Calculated properties

CH3CH(CH)OH adsorbed on Co(0001) / rev-vdW-DF2 (remark: this method missed its lab check) / reaction energy to form it from the gases CH4, H2O and H2: 2.44 eV
(11-24)[1-100] symmetric tilt grain boundary in AlB2-type TiB2 / r²SCAN (remark: not checked against measurements) / bulk W_sep on the GB planes: 8.03 J m⁻²
e + RhO2 → O + RhO+ + 2e (dissociative ionization, gas phase) / r2SCAN-D4//ωB97X-D3(BJ) (remark: not checked against measurements) / thermodynamic threshold (T = 0 K): 13.46 eV
Ruddlesden–Popper Ba3Sn2O7 / DD-PBE0 on r2SCAN+rVV10 geometries / calculated VBM–CBM gap: 4.08 eV
NH2/NH-terminated amorphous Si3N4 (4.3 NH2/nm², 4.3 NH/nm²), SiHCl3 adsorbed, 1.16 nm² surface unit cell / r2SCAN+rVV10 (remark: includes a surface proton's move; one patch of a glass that a learned potential made; the slab has a lower form) / d(Si_ads–N_surf), shortest: 1.71 Å / d(Cl_ads–H_surf), shortest: 2.30 Å / largest relative Si–Cl bond length change (elongation) in the adsorbed molecule: 16 % / Q_Bader(adsorbate): -0.08 e
an isolated pair of neutral Cr and Hf atoms, lowest electronic state found, relative to the separate atoms / scalar-relativistic LDA (remark: not checked against measurements; lacks spin-orbit coupling, which matters here) / potential energy of interaction with the atoms 1 Å apart: 115.5 eV / potential energy of interaction with the atoms 1.1 Å apart: 66.94 eV / potential energy of interaction with the atoms 1.2 Å apart: 37.99 eV / potential energy of interaction with the atoms 1.3 Å apart: 20.53 eV / potential energy of interaction with the atoms 1.4 Å apart: 10.19 eV / potential energy of interaction with the atoms 1.5 Å apart: 4.149 eV
a free-standing (101) film of 12 cation layers cut from polar orthorhombic (Pca21) ZrO2, polar axis c, with 1 × (F⁻ added on the positive face and O replaced by F on the negative face) per 37 Å² cell / r2SCAN+rVV10 (remark: not checked against measurements) / average nearest-neighbour bond length in cation plane 7 starting from the polarisation's positive face: 2.148 Å / average nearest-neighbour bond length in cation plane 8 starting from the polarisation's positive face: 2.147 Å / average nearest-neighbour bond length in cation plane 9 starting from the polarisation's positive face: 2.144 Å / average nearest-neighbour bond length in cation plane 10 starting from the polarisation's positive face: 2.147 Å / average nearest-neighbour bond length in cation plane 11 starting from the polarisation's positive face: 2.144 Å / average nearest-neighbour bond length in cation plane 12 starting from the polarisation's positive face: 2.060 Å
Al(Me-amd)I2 on the Al/Ni-terminated NiAl(110) surface, Me-amd: N,N'-dimethylacetamidinate / detailed balance with unit sticking on optB88-vdW//rev-vdW-DF2 (remark: the same calculation in rev-vdW-DF2 missed its lab check on binding energies; some starts fell apart, so it may be short-lived) / log10(k_des/s⁻¹) at 200 °C: 2.0 / log10(k_des/s⁻¹) at 300 °C: 5.2 / log10(k_des/s⁻¹) at 400 °C: 7.5
amorphous oxide of In and Ga in the atomic ratio 1:1, O atom (neighbours Ga at 1.87 Å (which has 4 O), Ga at 1.88 Å (4 O), Ga at 1.91 Å (3 O); 3.16 Å from the defect) at an O vacancy (charge 0; the missing O was bonded to 2 In and 1 Ga; nearest metals Ga at 1.5 Å, In at 1.7 Å, In at 2.7 Å, Ga at 3.1 Å and Ga at 3.2 Å) / r2SCAN with half a core hole (remark: such values missed their lab check; a learned potential made the glass) / O K-edge XANES onset shift (same atom, with defect minus without): -0.36 eV / O K-edge absorption centroid shift relative to the same atom without the defect: 0.16 eV
cyclo[CH(SiCl3)CHCHCHCH](ads) on NiSi2(111), Si-terminated / detailed balance with unit sticking on r2SCAN+rVV10//rev-vdW-DF2 (remark: the same calculation in rev-vdW-DF2 missed its lab check on binding energies) / log10(k_des/s⁻¹) at 200 °C: 2.2 / log10(k_des/s⁻¹) at 300 °C: 5.1 / log10(k_des/s⁻¹) at 400 °C: 7.2
free-standing HfO2 slab (parent phase: cubic Fm-3m, orientation: (100), cation layers: 4), pristine surface / LDA on r2SCAN+rVV10 geometries (remark: not checked against measurements; the film left that phase as it relaxed, and what it became depends on the search) / slab energy in excess of the bulk crystal divided by the total area of both surfaces: 1.510 J m⁻² / E − E(bulk monoclinic P21/c): 764.4 meV per cation / absolute electrostatic potential energy difference between the vacuum regions on either side of the slab: 0.00 eV
gaseous WOCl4(OMe2)⁺, doublet, cation of: tetrachloro(dimethyl ether)oxotungsten / ωB97X-D3(BJ) / minimum bond angle θ(Cl–W–O): 80 ° / widest Cl–W–O angle: 99 ° / angle O-W-O: 175 °
Si-N bond breaking in silicon nitride (modeled by the cluster SiF3-NHSiH3) by an aqueous etchant of HF plus H3PO4, reactants plus 3 explicit H2O, preformed etchant complex conc. 1 M, associative mechanism / LC-ωPBE-D3(BJ)/SMD//B3LYP-D4 (remark: this method missed its lab check; the change with temperature is unreliable; rough, as its top isn't a saddle; ωB97M-V's Si-N barriers are far below those from measured etch rates) / common logarithm of the transition-state theory (TST) rate per bond per second with 1 molar pre-associated etchant at 80 °C: 4.4 / common logarithm of the transition-state theory (TST) rate per bond per second with 1 molar pre-associated etchant at 160 °C: 6.1
one Pt adatom on unsupported graphene with a divacancy whose 4 edge carbons are replaced in alternation by N and O / HSE06+rVV10 on r2SCAN+rVV10 geometries (remark: not checked against measurements; a trap on the path costs more to leave; leaving the opening costs more; this method shows no barrier at that structure) / ΔE‡ for passage through the sheet, relative to the landing site: -0.02 eV
α-Al2O3 (0001) (hydroxylated, bridging OH: 15.3 nm⁻²), C atom (in C2H7OSi; bonded to 3 H and Si; one of 2 alike) of the adsorbed product of the step O-SiMe2(NMe2)* + H2O → O-SiMe2(OH)* + HNMe2 (earlier: SiMe2(NMe2)2 binds at O-H and loses NMe2 as HNMe2), at a coverage of 0.73/nm² / HSE06 ΔSCF on r2SCAN+rVV10 geometries (remark: its lab check passed, but had no case like this; the product may have lower forms) / C 1s core ionization energy (relative to the vacuum level of the surface with no adsorbate, calibrated using one experimental peak): 288.46 eV
hcp Ru bicrystal interface, asymmetric 64° grain boundary, plane pair (8 -9 1 12)/(3 2 -5 -18) / r²SCAN / area-normalised excess volume: 0.28 Å / minimum Ru–Ru separation: 2.32 Å
Mg+Hf co-substituted rocksalt AlN (cation-site fractions: 25% Mg, 25% Hf), zero pressure, one Al24Mg12Hf12N48 SQS / LDA (remark: not checked against measurements) / a lattice parameter: 4.238 Å
dissociative attachment of an electron to an isolated Cr(OH) molecule yielding OH⁻ and atomic Cr / PBE0-D3(BJ)//ωB97X-D3(BJ) (remark: not checked against measurements) / thermodynamic threshold (T = 0 K): 1.89 eV
the reaction CN* → C* + N* on Al-terminated γ-TiAl(110) / RPBE//rev-vdW-DF2 (remark: not checked against measurements) / Δ_rE for separately adsorbed species: -1.24 eV
rhombohedral BaTiO3 (space group R3m), interstitial B, in the growth that favours it most, with chemical potentials relative to the elements of -0.6 eV for B / r2SCAN with HSE06 band edges (remark: a lower state may be missing; not checked against measurements) / E_f(q = +3, E_F = E_VBM): -6.99 eV / midgap formation energy: -1.06 eV
IrCl3(a) + AlH2(a) → AlH2Cl(a) + IrCl2(a) on an Ir(111) surface / harmonic transition-state theory on optB88-vdW//rev-vdW-DF2 (remark: the same calculation in rev-vdW-DF2 missed its lab check on barriers; a bond is so stretched that an adsorbate may be little more than its pieces; no saddle, as the path falls straight to the products) / log10(k_f/s⁻¹) at 200 °C, per site at unit coverages: 10.5 / log10(k_f/s⁻¹) at 300 °C, per site at unit coverages: 11.0 / log10(k_f/s⁻¹) at 400 °C, per site at unit coverages: 11.3 / log10 of the site-normalized backward rate constant in s⁻¹ at unit coverages, 300 °C: -1.7
h-boron nitride (space group P63/mmc), interstitial Li / r2SCAN+rVV10 with HSE06 band edges (remark: a lower state may be missing; a further charge may be stable) / q_max (stable charge states): 1 e / q_min (lowest stable charge state): 0.00 e
isolated neutral He–In atom pair, lowest electronic state found, unrestricted calculation / scalar-relativistic r2SCAN / mean-square total spin ⟨S²⟩ at a distance of 0.07 Å: 3.75 / mean-square total spin ⟨S²⟩ at a distance of 0.1 Å: 3.75 / mean-square total spin ⟨S²⟩ at a distance of 0.125 Å: 3.75 / mean-square total spin ⟨S²⟩ at a distance of 0.15 Å: 3.75 / mean-square total spin ⟨S²⟩ at a distance of 0.2 Å: 3.75 / mean-square total spin ⟨S²⟩ at a distance of 0.25 Å: 3.75
methylated a-SiO2 slab modeling SiOCH, bearing 2.8 Si-CH3 groups and 1.4 OH groups per nm², reaction O-H* + HfCp2Cl2 → O-Hf(C5H5)Cl2* + CpH (HfCp2Cl2 = dichlorobis(cyclopentadienyl)hafnium), lateral cell area 1.45 nm², under 10 Pa of gas / transition-state theory on rev-vdW-DF2//r2SCAN+rVV10 (remark: this method missed its lab check on sticking probabilities; a lower path may exist; one patch of a glass that a learned potential made; the slab may have a lower form; with estimated vibrations) / log10(k/s⁻¹) from the adsorbed state at 250 °C: 0.9
electron-impact polar dissociation of Sr(OH) gas to OH⁻ + Sr⁺ / r2SCAN-D4//ωB97X-D3(BJ) (remark: not checked against measurements) / thermodynamic threshold (T = 0 K): 8.14 eV
OH-terminated amorphous InGaZnO4 (6.9 OH/nm²), reaction O-H* + In(acac)3 → O-In(acac)2* + Hacac (first ligand exchange), surface cell area 1.16 nm² / RPBE//r2SCAN+rVV10 (remark: not checked against measurements; one patch of a glass that a learned potential made) / binding energy before reaction (negative if bound): 1.14 eV / energy change on going from the separated reactants to the separated products: 0.58 eV / reaction energy to the adsorbed product state, referenced to the separated reactants, before desorption: 2.11 eV / product desorption energy: -1.53 eV
wurtzite GaN co-doped with Ca (8.33% of cation sites) and Hf (8.33% of cation sites), (0001) film, -2% biaxial strain, one Ga40Ca4Hf4N48 SQS / HSE06 on r2SCAN+rVV10 geometries (remark: this method missed its lab check) / calculated VBM–CBM gap (counting any defect levels): 3.03 eV
adsorbed CH4 on Al-terminated Al3Ti(110) / rev-vdW-DF2 (remark: this method missed its lab check) / energy of adsorption (negative = exothermic): -0.13 eV
the reactant complex of the gas-phase silylation RhCl(CO)2 + Si2Cl6 → Rh(SiCl3)(CO)2 + SiCl4, singlet / ωB97X-D3(BJ) / Si–Cl separation for the bond created by the reaction: 3.16 Å / bond order (Mayer) of the Si–Cl bond formed on going from reactants to products: 0.09
Cu2O(100) surface bearing 5.6 bridging OH groups per nm², representing the native oxide of copper, reaction EtOH → OEt* + H* (by O-H scission; EtOH = ethanol), lateral cell area 1.43 nm², under 10 Pa of gas / transition-state theory on HSE06-D3(BJ)//r2SCAN+rVV10 (remark: r2SCAN+rVV10 missed its lab check on sticking probabilities; with estimated vibrations) / log10(k/s⁻¹) from the adsorbed state at 250 °C: 5.3
the reaction Si(CH3)(OCH(CH2N(CH3)2)(CH3))* → SiOCH(CH2N(CH3)2)(CH3)* + CH3* on Ni(111) / r2SCAN+rVV10//rev-vdW-DF2 (remark: the same calculation in rev-vdW-DF2 missed its lab check) / activation energy (E_a) relative to the adsorbed reactant state: 1.06 eV
rock salt Al0.75Sc0.25N with In on 12.5% of the cation sites, stress-free, one quasi-random Al30Sc12In6N48 cell / r2SCAN+rVV10 / effective coordination number (ECN) of N: 5.7 / mean bond distance of N to its bonded neighbours: 2.108 Å